DFT results

- ScRhSb [Pnma]: r2SCAN number of 5p electrons per antimony atom in filled states 3.6, DOS-weighted average of E − E$_F$ over occupied Sb 5p states -3.96 eV
- Na5Y4Si4O16F [I-4]: r2SCAN number of 4d electrons per yttrium atom in filled states 1.1, Y 4d-band center vs. VBM (occupied states) -2.69 eV, number of 3p electrons per silicon atom in filled states 0.9, Si 3p-band center vs. VBM (occupied states) -3.56 eV, number of 2p electrons per oxygen atom in filled states 5.1, O 2p-band center vs. VBM (occupied states) -1.95 eV
- Tl3Pu2VSe6 [C2/m]: r²SCAN+rVV10 number of 3d electrons per vanadium atom in filled states 3.7, DOS-weighted average of E − E$_F$ over occupied V 3d states -1.30 eV, number of 4p electrons per selenium atom in filled states 4.5, DOS-weighted average of E − E$_F$ over occupied Se 4p states -2.81 eV
- Ni6Zn5Ga [P2/m]: r2SCAN number of 3d electrons per nickel atom in filled states 9.0, DOS-weighted average of E − E$_F$ over occupied Ni 3d states -1.90 eV, number of 3d electrons per zinc atom in filled states 10, DOS-weighted average of E − E$_F$ over occupied Zn 3d states -7.53 eV, number of 4s electrons per gallium atom in filled states 1.4, DOS-weighted average of E − E$_F$ over occupied Ga 4s states -7.73 eV
- La$_2$NiSi$_2$ [C2/m]: r2SCAN number of 3p electrons per silicon atom in filled states 3.0, DOS-weighted average of E − E$_F$ over occupied Si 3p states -2.37 eV
- V3MoO6 [R3]: r²SCAN+U number of 3d electrons per vanadium atom in filled states 3.1, V 3d-band center vs. VBM (occupied states) -2.53 eV, number of 4d electrons per molybdenum atom in filled states 4.1, Mo 4d-band center vs. VBM (occupied states) -3.45 eV, number of 2p electrons per oxygen atom in filled states 5.0, O 2p-band center vs. VBM (occupied states) -4.73 eV
- Zr$_2$Co$_3$Cu [P6$_3$/mmc]: r2SCAN number of 4d electrons per zirconium atom in filled states 3.2, DOS-weighted average of E − E$_F$ over occupied Zr 4d states -2.47 eV, number of 3d electrons per cobalt atom in filled states 7.7, DOS-weighted average of E − E$_F$ over occupied Co 3d states -2.69 eV, number of 3d electrons per copper atom in filled states 9.6, DOS-weighted average of E − E$_F$ over occupied Cu 3d states -3.59 eV
- Ba$_3$ScHf$_2$O$_9$ [P$\bar{3}$m1]: r2SCAN number of 5p electrons per barium atom in filled states 5.9, DOS-weighted average of E − E$_F$ over occupied Ba 5p states -10.45 eV, number of 3d electrons per scandium atom in filled states 1.2, DOS-weighted average of E − E$_F$ over occupied Sc 3d states -2.14 eV, number of 5d electrons per hafnium atom in filled states 1.8, DOS-weighted average of E − E$_F$ over occupied Hf 5d states -2.63 eV
- LiTl$_2$CrBr$_6$ [P2$_1$/c]: r²SCAN+U+rVV10 number of 6s electrons per thallium atom in filled states 2.0, Tl 6s-band center vs. VBM (occupied states) -3.30 eV, number of 6p electrons per thallium atom in filled states 0.8, number of 3d electrons per chromium atom in filled states 4.5, Cr 3d-band center vs. VBM (occupied states) -2.56 eV, number of 4p electrons per bromine atom in filled states 5.4
- La$_3$PdSi$_3$ [Imm2]: r2SCAN number of 3p electrons per silicon atom in filled states 2.9, DOS-weighted average of E − E$_F$ over occupied Si 3p states -2.48 eV
- ScAg$_2$Ga$_2$ [R$\bar{3}$m]: r2SCAN number of 3d electrons per scandium atom in filled states 2.0, DOS-weighted average of E − E$_F$ over occupied Sc 3d states -1.90 eV, number of 4d electrons per silver atom in filled states 9.7, DOS-weighted average of E − E$_F$ over occupied Ag 4d states -5.27 eV, number of 4s electrons per gallium atom in filled states 1.3, DOS-weighted average of E − E$_F$ over occupied Ga 4s states -6.38 eV
- CaRe$_3$(OH)$_3$S$_4$·3H$_2$O [P$\bar{3}$]: r²SCAN+rVV10 number of 3p electrons per sulfur atom in filled states 4.5, S 3p-band center vs. VBM (occupied states) -2.77 eV
- ZrCuP [P4/nmm]: r2SCAN number of 4d electrons per zirconium atom in filled states 3.3, DOS-weighted average of E − E$_F$ over occupied Zr 4d states -3.05 eV, number of 3d electrons per copper atom in filled states 9.6, DOS-weighted average of E − E$_F$ over occupied Cu 3d states -4.33 eV, number of 3p electrons per phosphorus atom in filled states 3.9, DOS-weighted average of E − E$_F$ over occupied P 3p states -5.17 eV
- Sr2Ag7 [Cmcm]: r2SCAN number of 4d electrons per silver atom in filled states 9.9, DOS-weighted average of E − E$_F$ over occupied Ag 4d states -4.91 eV
- Sr$_2$TcO$_3$N [Cmcm]: r2SCAN number of 4d electrons per technetium atom in filled states 4.8, Tc 4d-band center vs. VBM (occupied states) -4.27 eV, number of 2p electrons per oxygen atom in filled states 5.2, O 2p-band center vs. VBM (occupied states) -3.27 eV, number of 2p electrons per nitrogen atom in filled states 4.0, N 2p-band center vs. VBM (occupied states) -4.55 eV
- MnPdRh$_2$S$_8$ [P2/m]: r2SCAN number of 3p electrons per sulfur atom in filled states 4.3, DOS-weighted average of E − E$_F$ over occupied S 3p states -5.29 eV
- InTiTaO$_6$ [P$\bar{3}$1c]: r2SCAN number of 5d electrons per tantalum atom in filled states 2.3, Ta 5d-band center vs. VBM (occupied states) -3.55 eV, number of 2p electrons per oxygen atom in filled states 4.9, O 2p-band center vs. VBM (occupied states) -2.20 eV
- Sc$_3$As$_2$ [P4/m]: r2SCAN number of 3d electrons per scandium atom in filled states 1.9, DOS-weighted average of E − E$_F$ over occupied Sc 3d states -2.13 eV, number of 4s electrons per arsenic atom in filled states 1.6, DOS-weighted average of E − E$_F$ over occupied As 4s states -11.47 eV, number of 4p electrons per arsenic atom in filled states 4.1, DOS-weighted average of E − E$_F$ over occupied As 4p states -3.45 eV
- SrIr$_4$In$_8$ [I4/mmm]: r2SCAN number of 5d electrons per iridium atom in filled states 8.2, DOS-weighted average of E − E$_F$ over occupied Ir 5d states -2.44 eV, number of 5s electrons per indium atom in filled states 1.0, DOS-weighted average of E − E$_F$ over occupied In 5s states -6.29 eV, number of 5p electrons per indium atom in filled states 2.1, DOS-weighted average of E − E$_F$ over occupied In 5p states -3.83 eV
- NiSbSe [Pmn21]: r2SCAN number of 3d electrons per nickel atom in filled states 8.8, DOS-weighted average of E − E$_F$ over occupied Ni 3d states -2.46 eV, number of 5s electrons per antimony atom in filled states 1.8, DOS-weighted average of E − E$_F$ over occupied Sb 5s states -9.62 eV, number of 5p electrons per antimony atom in filled states 3.1, DOS-weighted average of E − E$_F$ over occupied Sb 5p states -3.88 eV
- HgSn$_3$SbAs [P2$_1$/m]: r²SCAN+rVV10 number of 5d electrons per mercury atom in filled states 9.9, DOS-weighted average of E − E$_F$ over occupied Hg 5d states -7.57 eV, number of 5s electrons per tin atom in filled states 1.7, DOS-weighted average of E − E$_F$ over occupied Sn 5s states -6.85 eV, number of 5p electrons per tin atom in filled states 2.4, DOS-weighted average of E − E$_F$ over occupied Sn 5p states -3.43 eV
- Hf$_3$TiFe$_4$ [P4/mmm]: r2SCAN number of 5d electrons per hafnium atom in filled states 3.2, DOS-weighted average of E − E$_F$ over occupied Hf 5d states -2.53 eV, number of 3d electrons per titanium atom in filled states 2.9, DOS-weighted average of E − E$_F$ over occupied Ti 3d states -1.93 eV, number of 3d electrons per iron atom in filled states 7.0, DOS-weighted average of E − E$_F$ over occupied Fe 3d states -1.71 eV
- Ni$_6$Ge$_2$Si [P$\bar{6}$2m]: r2SCAN number of 3d electrons per nickel atom in filled states 8.9, DOS-weighted average of E − E$_F$ over occupied Ni 3d states -2.06 eV, number of 4s electrons per germanium atom in filled states 1.5, DOS-weighted average of E − E$_F$ over occupied Ge 4s states -9.74 eV, number of 4p electrons per germanium atom in filled states 3.1, DOS-weighted average of E − E$_F$ over occupied Ge 4p states -4.39 eV
- Pb$_3$ZrTi$_2$O$_9$ [Cm]: r2SCAN number of 6s electrons per lead atom in filled states 1.8, Pb 6s-band center vs. VBM (occupied states) -5.63 eV, number of 6p electrons per lead atom in filled states 0.9, Pb 6p-band center vs. VBM (occupied states) -3.37 eV, number of 4d electrons per zirconium atom in filled states 1.8, Zr 4d-band center vs. VBM (occupied states) -3.64 eV